HfZrAlN$_{3}$ (I4mm, #107) | GGA-PBEsol | resistivity times mean free path, ρλ (in the basal plane) 9.700 10⁻¹⁶ Ω m² | resistivity times mean free path, ρλ (along c) 65.65 10⁻¹⁶ Ω m² | Poisson's ratio (Hill average) 0.207 | longitudinal speed of sound in a polycrystal 7.678 km/s | transverse speed of sound in a polycrystal 4.666 km/s | elastic Debye temperature 695.6 K
white tin (Sn), under 3 GPa | LDA | resistivity times mean free path, ρλ (in the basal plane) 7.645 10⁻¹⁶ Ω m² | resistivity times mean free path, ρλ (along c) 8.889 10⁻¹⁶ Ω m²
NiCu$_{3}$ (P-6m2, #187) | r²SCAN | resistivity times mean free path, ρλ (in the basal plane) 6.140 10⁻¹⁶ Ω m² | resistivity times mean free path, ρλ (along c) 11.18 10⁻¹⁶ Ω m²
Al (Fm-3m, #225), +1.6% biaxial strain in (111), no Poisson relaxation | GGA-PBE | resistivity times mean free path, ρλ (in the basal plane) 4.939 10⁻¹⁶ Ω m² | resistivity times mean free path, ρλ (along c) 5.040 10⁻¹⁶ Ω m²